Q: What does r²SCAN+rVV10 give for CrW$_{2}$Te$_{4}$Se$_{2}$ in P3m1 (AFM stacking of FM (10$\bar{1}$0) layers)?
A: The mass per unit volume is 8.438 g cm⁻³ and the mean nearest-neighbour distance is 2.650 Å.

Task: estimate the r2SCAN meta-GGA result for ScSi$_{2}$ in I4$_{1}$/amd.
Answer: mass per unit volume 3.243 g cm⁻³, mean nearest-neighbour distance 2.503 Å, lattice parameter along the a axis 3.715 Å, unit-cell edge length c 15.01 Å and ⟨d⟩ from the Sc site to its 12 NNs 2.978 Å

Q: What does r2SCAN meta-GGA give for ZnTe in P63/mmc?
A: The mass per unit volume is 6.763 g cm⁻³, the mean nearest-neighbour distance is 2.872 Å, the lattice parameter along the a axis is 4.056 Å, the unit-cell edge length c is 6.653 Å and the closest interatomic contact involving zinc is 2.872 Å.
As measured, ZnTe (F-43m) has a density of 5.51 g/cm³ (300 K).

Q: What does DFT (PBEsol) give for FeCsSb in P4/nmm (under 8 GPa)?
A: The mass per unit volume is 7.267 g cm⁻³, the mean nearest-neighbour distance is 2.781 Å, the shortest Cs–neighbor distance in the first coordination shell is 3.391 Å, the longest Cs bond length in the first coordination shell is 3.391 Å and the ΔV/V is -35.19 %.